{"formula": "Pt2NiCo3", "sg": "C2/m, monoclinic", "xc": "EAM (force field)", "polycrystalline shear modulus in the Voigt-Reuss-Hill approximation [GPa]": 57.10, "Young's modulus (Voigt–Reuss–Hill average) [GPa]": 156.4, "polycrystalline Poisson's ratio ν (Hill average)": 0.370, "polycrystalline longitudinal sound velocity [km/s]": 4.397, "aggregate shear-wave velocity VS [km/s]": 2.000, "ΘD (elastic) [K]": 292.1}
{"formula": "CdSiF6", "sg": "R-3, rhombohedral", "xc": "r²SCAN", "polycrystalline shear modulus in the Voigt-Reuss-Hill approximation [GPa]": 23.61, "Young's modulus (Voigt–Reuss–Hill average) [GPa]": 56.55, "single-crystal elastic constant C11 [GPa]": 58.20, "single-crystal elastic constant C12 [GPa]": -0.29, "single-crystal elastic constant C13 [GPa]": 26.84}
{"formula": "Cs6RbKCu4P4", "sg": "Cm, monoclinic", "xc": "PET-OMAD-S (machine-learned potential)", "polycrystalline shear modulus in the Voigt-Reuss-Hill approximation [GPa]": 6.99, "Young's modulus (Voigt–Reuss–Hill average) [GPa]": 18.79, "polycrystalline Poisson's ratio ν (Hill average)": 0.343, "polycrystalline longitudinal sound velocity [km/s]": 2.561, "aggregate shear-wave velocity VS [km/s]": 1.252, "ΘD (elastic) [K]": 134.4}
{"formula": "Mn2FeAl2B2", "sg": "Cmmm", "xc": "SevenNet-0 (machine-learned potential)", "remark": "doubtful: it relaxed to a cell whose proportions differ from the given one's by over 8%", "polycrystalline shear modulus in the Voigt-Reuss-Hill approximation [GPa]": 95.41, "Young's modulus (Voigt–Reuss–Hill average) [GPa]": 249.4, "polycrystalline Poisson's ratio ν (Hill average)": 0.307, "polycrystalline longitudinal sound velocity [km/s]": 7.647, "aggregate shear-wave velocity VS [km/s]": 4.035, "ΘD (elastic) [K]": 628.3}
{"formula": "HgScAu", "sg": "P63/mmc, hexagonal", "xc": "MACE-MPA-0 (machine-learned potential)", "polycrystalline shear modulus in the Voigt-Reuss-Hill approximation [GPa]": 29.43, "Young's modulus (Voigt–Reuss–Hill average) [GPa]": 79.20, "total energy with respect to the P-62m structure [meV atom⁻¹]": -53.76, "polycrystalline Poisson's ratio ν (Hill average)": 0.346, "polycrystalline longitudinal sound velocity [km/s]": 3.227, "aggregate shear-wave velocity VS [km/s]": 1.568}
{"formula": "RbKNaP", "sg": "P63mc, hexagonal", "xc": "SevenNet-l3i5 (machine-learned potential)", "polycrystalline shear modulus in the Voigt-Reuss-Hill approximation [GPa]": 9.00, "Young's modulus (Voigt–Reuss–Hill average) [GPa]": 22.96, "single-crystal elastic constant C11 [GPa]": 32.01, "single-crystal elastic constant C12 [GPa]": 13.51, "single-crystal elastic constant C13 [GPa]": 11.44, "single-crystal elastic constant C33 [GPa]": 21.06}
{"formula": "Ni3Pd3Ga2", "sg": "Pmmm, orthorhombic", "xc": "MACE-MPA-0 (machine-learned potential)", "polycrystalline shear modulus in the Voigt-Reuss-Hill approximation [GPa]": 63.30, "Young's modulus (Voigt–Reuss–Hill average) [GPa]": 167.3, "polycrystalline Poisson's ratio ν (Hill average)": 0.322, "polycrystalline longitudinal sound velocity [km/s]": 4.940, "aggregate shear-wave velocity VS [km/s]": 2.533, "ΘD (elastic) [K]": 356.0}
{"formula": "Ca2CdO3", "sg": "C2/c", "xc": "SevenNet-l3i5 (machine-learned potential)", "polycrystalline shear modulus in the Voigt-Reuss-Hill approximation [GPa]": 56.93, "Young's modulus (Voigt–Reuss–Hill average) [GPa]": 145.2, "ω_max(Γ) of the simulation cell [cm⁻¹]": 437.1, "ΔE relative to the Immm configuration [meV atom⁻¹]": -0.275, "polycrystalline Poisson's ratio ν (Hill average)": 0.276, "polycrystalline longitudinal sound velocity [km/s]": 6.210}
{"formula": "Hf2RePt", "sg": "P4/mmm", "xc": "r²SCAN", "remark": "doubtful: differences from other cells or methods may come from unequal k-meshes, smearings or other settings", "polycrystalline shear modulus in the Voigt-Reuss-Hill approximation [GPa]": 85.23, "Young's modulus (Voigt–Reuss–Hill average) [GPa]": 224.8, "single-crystal elastic constant C11 [GPa]": 338.5, "single-crystal elastic constant C12 [GPa]": 151.5, "single-crystal elastic constant C13 [GPa]": 139.8, "single-crystal elastic constant C33 [GPa]": 322.9}
{"formula": "ZrTa3", "sg": "Fm-3m, cubic", "xc": "EAM (force field)", "polycrystalline shear modulus in the Voigt-Reuss-Hill approximation [GPa]": 61.33, "Young's modulus (Voigt–Reuss–Hill average) [GPa]": 164.4, "single-crystal elastic constant C11 [GPa]": 233.4, "single-crystal elastic constant C12 [GPa]": 140.2, "single-crystal elastic constant C44 [GPa]": 73.70, "polycrystalline Poisson's ratio ν (Hill average)": 0.340}
{"formula": "Zr2TiPd2Si3", "sg": "Cmc21, orthorhombic", "xc": "MACE-MPA-0 (machine-learned potential)", "polycrystalline shear modulus in the Voigt-Reuss-Hill approximation [GPa]": 71.36, "Young's modulus (Voigt–Reuss–Hill average) [GPa]": 184.0, "polycrystalline Poisson's ratio ν (Hill average)": 0.289, "polycrystalline longitudinal sound velocity [km/s]": 5.985, "aggregate shear-wave velocity VS [km/s]": 3.258, "ΘD (elastic) [K]": 426.9}
{"formula": "Ba6Au3Sb2As", "sg": "C2/c, monoclinic", "xc": "GGA-PBEsol", "polycrystalline shear modulus in the Voigt-Reuss-Hill approximation [GPa]": 20.29, "Young's modulus (Voigt–Reuss–Hill average) [GPa]": 51.65, "ω_max(Γ) of the simulation cell [cm⁻¹]": 118.6, "ΔE relative to the Immm configuration [meV atom⁻¹]": -0.157, "polycrystalline Poisson's ratio ν (Hill average)": 0.273, "polycrystalline longitudinal sound velocity [km/s]": 2.947}
{"formula": "Mg2Pb5S5Se2", "sg": "R3m, rhombohedral", "xc": "PET-OMAD-S (machine-learned potential)", "polycrystalline shear modulus in the Voigt-Reuss-Hill approximation [GPa]": 27.91, "Young's modulus (Voigt–Reuss–Hill average) [GPa]": 71.87, "single-crystal elastic constant C11 [GPa]": 84.68, "single-crystal elastic constant C12 [GPa]": 34.01, "single-crystal elastic constant C13 [GPa]": 45.29, "single-crystal elastic constant C33 [GPa]": 91.12}
{"formula": "Ag7Cu", "sg": "P4/mmm, tetragonal", "xc": "GFN1-xTB (tight binding)", "polycrystalline shear modulus in the Voigt-Reuss-Hill approximation [GPa]": 22.16, "Young's modulus (Voigt–Reuss–Hill average) [GPa]": 62.28, "single-crystal elastic constant C11 [GPa]": 138.3, "single-crystal elastic constant C12 [GPa]": 87.87, "single-crystal elastic constant C13 [GPa]": 102.7, "single-crystal elastic constant C33 [GPa]": 123.7}
{"formula": "Pd3Co3Pt2Ni2", "sg": "P4mm, tetragonal", "xc": "EAM (force field)", "polycrystalline shear modulus in the Voigt-Reuss-Hill approximation [GPa]": 60.84, "Young's modulus (Voigt–Reuss–Hill average) [GPa]": 165.3, "single-crystal elastic constant C11 [GPa]": 291.3, "single-crystal elastic constant C12 [GPa]": 126.0, "single-crystal elastic constant C13 [GPa]": 174.5, "single-crystal elastic constant C33 [GPa]": 226.2}
{"formula": "Co2Zn2Ni3", "sg": "R3m, rhombohedral", "xc": "SevenNet-l3i5 (machine-learned potential)", "polycrystalline shear modulus in the Voigt-Reuss-Hill approximation [GPa]": 45.93, "Young's modulus (Voigt–Reuss–Hill average) [GPa]": 125.0, "single-crystal elastic constant C11 [GPa]": 259.2, "single-crystal elastic constant C12 [GPa]": 139.6, "single-crystal elastic constant C13 [GPa]": 82.35, "single-crystal elastic constant C33 [GPa]": 230.3}
{"formula": "TaNbW2Co8", "sg": "P3m1, trigonal", "xc": "PET-OMat-S (machine-learned potential)", "polycrystalline shear modulus in the Voigt-Reuss-Hill approximation [GPa]": 98.98, "Young's modulus (Voigt–Reuss–Hill average) [GPa]": 258.6, "single-crystal elastic constant C11 [GPa]": 387.3, "single-crystal elastic constant C12 [GPa]": 148.8, "single-crystal elastic constant C13 [GPa]": 141.5, "single-crystal elastic constant C33 [GPa]": 363.8}
{"formula": "Fe4CoGa5", "sg": "P4/mmm, tetragonal", "xc": "PET-OMat-S (machine-learned potential)", "polycrystalline shear modulus in the Voigt-Reuss-Hill approximation [GPa]": 63.16, "Young's modulus (Voigt–Reuss–Hill average) [GPa]": 168.6, "single-crystal elastic constant C11 [GPa]": 213.0, "single-crystal elastic constant C12 [GPa]": 153.2, "single-crystal elastic constant C13 [GPa]": 145.0, "single-crystal elastic constant C33 [GPa]": 216.6}
{"formula": "Mn2Fe3Ni3", "sg": "R-3m, rhombohedral", "xc": "MEAM (force field)", "polycrystalline shear modulus in the Voigt-Reuss-Hill approximation [GPa]": 58.21, "Young's modulus (Voigt–Reuss–Hill average) [GPa]": 156.6, "single-crystal elastic constant C11 [GPa]": 271.4, "single-crystal elastic constant C12 [GPa]": 129.5, "single-crystal elastic constant C13 [GPa]": 111.2, "single-crystal elastic constant C33 [GPa]": 271.6}
{"formula": "aluminium telluride", "sg": "Imm2, orthorhombic", "xc": "r²SCAN", "polycrystalline shear modulus in the Voigt-Reuss-Hill approximation [GPa]": 16.78, "Young's modulus (Voigt–Reuss–Hill average) [GPa]": 41.33, "polycrystalline Poisson's ratio ν (Hill average)": 0.232, "polycrystalline longitudinal sound velocity [km/s]": 3.293, "aggregate shear-wave velocity VS [km/s]": 1.945}
{"formula": "MgIn2SnN4", "sg": "I-42m, tetragonal", "case": "in the MgIn2GeN4 lattice", "xc": "PET-OMat-S (machine-learned potential)", "polycrystalline shear modulus in the Voigt-Reuss-Hill approximation [GPa]": 55.80, "Young's modulus (Voigt–Reuss–Hill average) [GPa]": 150.8, "single-crystal elastic constant C11 [GPa]": 216.0, "single-crystal elastic constant C12 [GPa]": 145.5, "single-crystal elastic constant C13 [GPa]": 150.6, "single-crystal elastic constant C33 [GPa]": 194.8}
{"formula": "Cs2PdIClBr2", "sg": "Pm, monoclinic", "xc": "r²SCAN", "polycrystalline shear modulus in the Voigt-Reuss-Hill approximation [GPa]": 5.67, "Young's modulus (Voigt–Reuss–Hill average) [GPa]": 14.18, "polycrystalline Poisson's ratio ν (Hill average)": 0.250, "polycrystalline longitudinal sound velocity [km/s]": 2.106, "aggregate shear-wave velocity VS [km/s]": 1.215}
{"formula": "In3GaAs3Sb", "sg": "Amm2", "xc": "MACE-MPA-0 (machine-learned potential)", "polycrystalline shear modulus in the Voigt-Reuss-Hill approximation [GPa]": 20.81, "Young's modulus (Voigt–Reuss–Hill average) [GPa]": 54.68, "polycrystalline Poisson's ratio ν (Hill average)": 0.314, "Vickers hardness predicted by an empirical model [GPa]": 3.142, "polycrystalline longitudinal sound velocity [km/s]": 3.801, "aggregate shear-wave velocity VS [km/s]": 1.980}
{"formula": "Zr4AlCdC2", "sg": "P-6m2, hexagonal", "xc": "PET-MAD-S 1.6 (machine-learned potential)", "polycrystalline shear modulus in the Voigt-Reuss-Hill approximation [GPa]": 60.23, "Young's modulus (Voigt–Reuss–Hill average) [GPa]": 152.8, "single-crystal elastic constant C11 [GPa]": 232.6, "single-crystal elastic constant C12 [GPa]": 53.24, "single-crystal elastic constant C13 [GPa]": 58.00, "single-crystal elastic constant C33 [GPa]": 189.1}